DFT results

With r2SCAN+rVV10, we obtain for the (11-20) face of Te2Se (R3m, #160) (outermost layer half a layer of Te2Se, subsurface Te2Se) a shift of the outer Se atoms toward the vacuum, relative to the slab midplane of -0.13 angstrom.

Calculations on the (111) face of LiAuS (Fddd, #70) (outermost layer half a layer of Au, subsurface Li) with DFT (r2SCAN) yield a shift of the outer Au atoms toward the vacuum, relative to the slab midplane of -1.14 angstrom.

With DFT (r2SCAN), we obtain for the (121) face of lanthanum cobaltite (LaCoO3) (Pnma, #62) (outermost layer 4 O, subsurface O) a shift of the outer O atoms toward the vacuum, relative to the slab midplane of -0.19 angstrom.

Calculations on the (100) face of Hf3Ge (P42/n, #86) (outermost layer Hf, subsurface Ge and Hf) with DFT (r2SCAN) yield a shift of the outer Hf atoms toward the vacuum, relative to the slab midplane of -0.12 angstrom.

With DFT (r2SCAN), we obtain for the (0001) face of Gd6IrO12 (R-3, #148) (outermost layer 3 O, subsurface 3 O and 3 Gd) a shift of the outer O atoms toward the vacuum, relative to the slab midplane of -0.14 angstrom.

Calculations on the (101) surface of BaMnPF (P4/nmm) (ending in P over MnF) with DFT (r2SCAN) yield a shift of the outer P atoms toward the vacuum, relative to the slab midplane of -0.18 angstrom.

With r2SCAN+rVV10, we obtain for the (001) face of ordered Mg0.4Cd0.6Se (I-4m2, #119) (outermost layer half a layer of Cd, subsurface Se, Mg, Se, Cd, Se and Cd) a shift of the outer Cd atoms toward the vacuum, relative to the slab midplane of -1.31 angstrom.

Calculations on the (001) face of Sr3Pt4Si2 (C2/m, #12) (outermost layer Pt, subsurface SrSi) with DFT (r2SCAN) yield a shift of the outer Pt atoms toward the vacuum, relative to the slab midplane of -0.52 angstrom.

With r2SCAN+rVV10, we obtain for the (0001) face of Sr2Bi2Se5 (P-3m1, #164) (outermost layer Se, subsurface Bi) a shift of the outer Se atoms toward the vacuum, relative to the slab midplane of 0.00 angstrom.

With DFT (r2SCAN), we obtain for the (100) face of copper vanadium selenide (Cu3VSe4) (P-43m, #215) (outermost layer half a layer of Cu, subsurface 2 Se) a shift of the outer Cu atoms toward the vacuum, relative to the slab midplane of -0.31 angstrom.

Calculations on the (001) face of Sr3BiP (Pnma, #62) (outermost layer 2 Sr, subsurface Sr) with r2SCAN+rVV10 yield a shift of the outer Sr atoms toward the vacuum, relative to the slab midplane of -0.34 angstrom.

Calculations on the (0001) surface of In3Te4 (R-3m) (ending in Te over In) with r2SCAN+rVV10 yield a shift of the outer Te atoms toward the vacuum, relative to the slab midplane of 0.02 angstrom.

With DFT (r2SCAN), we obtain for the (100) face of lead zirconate (PbZrO3) (Amm2, #38) (outermost layer half a layer of PbO, subsurface ZrO2) a shift of the outer O atoms toward the vacuum, relative to the slab midplane of -0.04 angstrom and a shift of the outer Pb atoms toward the vacuum, relative to the slab midplane of -0.16 angstrom.

Calculations on the (100) face of Ca2Mg2In2N (I41/amd, #141) (outermost layer Ca2Mg2In2N, subsurface Ca2Mg2In2N) with DFT (r2SCAN) yield a shift of the outer N atoms toward the vacuum, relative to the slab midplane of -0.03 angstrom.

With r2SCAN+U, we obtain for the (100) surface of Cs2KMoF6 (Fm-3m) (ending in half a plane of Cs over F) a shift of the outer Cs atoms toward the vacuum, relative to the slab midplane of -0.34 angstrom.

Calculations on the (100) face of Mg(BF4)F (C2/c, #15) (outermost layer F, subsurface MgBF3) with DFT (r2SCAN) yield a shift of the outer F atoms toward the vacuum, relative to the slab midplane of 0.00 angstrom.

With DFT (r2SCAN), we obtain for the (001) surface of LuMoO4Br (P-1) (ending in O over Br and Mo) a shift of the outer O atoms toward the vacuum, relative to the slab midplane of 0.03 angstrom.

With DFT (r2SCAN), we obtain for the (100) face of Cd4BeS5 (I-4, #82) (outermost layer Cd, subsurface S) a shift of the outer Cd atoms toward the vacuum, relative to the slab midplane of -0.93 angstrom.

Calculations on the (110) surface of PrV2Al20 (Fd-3m) (ending in 1.5 Al (out of 5 Al) over half a plane of VAl, 2 Al, 3.5 Al (out of 5 Al) and PrVAl5) with DFT (r2SCAN) yield a shift of the outer Al atoms toward the vacuum, relative to the slab midplane of -0.18 angstrom.

With DFT (r2SCAN), we obtain for the (001) surface of Li4P2O8·4H2O (P21/c) (ending in H (out of OH) over O (out of OH), O, H, H, H, O, PO, LiO, O, 2 Li, O, LiO, PO, O, H, H, H, O, OH, OH and O) a shift of the outer H atoms toward the vacuum, relative to the slab midplane of 0.01 angstrom.

Calculations on the (11-20) face of ordered MgTe0.25Se0.75 (R3m, #160) (outermost layer Mg4TeSe3, subsurface Mg4TeSe3) with r2SCAN+rVV10 yield a shift of the outer Te atoms toward the vacuum, relative to the slab midplane of 0.57 angstrom and a shift of the outer Se atoms toward the vacuum, relative to the slab midplane of 0.00 angstrom.

Calculations on the (101) face of sodium stannate (Na2SnO3) (C2/c, #15) (outermost layer O, subsurface Na2SnO) with DFT (r2SCAN) yield a shift of the outer O atoms toward the vacuum, relative to the slab midplane of 0.02 angstrom.

With r2SCAN+rVV10, we obtain for the (001) face of HgSnS (P21/m, #11) (outermost layer Hg, subsurface S) a shift of the outer Hg atoms toward the vacuum, relative to the slab midplane of 0.11 angstrom.

With DFT (r2SCAN), we obtain for the (11-20) face of La3MgAlS7 (P63, #173) (outermost layer La, subsurface LaS2) a shift of the outer La atoms toward the vacuum, relative to the slab midplane of -0.39 angstrom.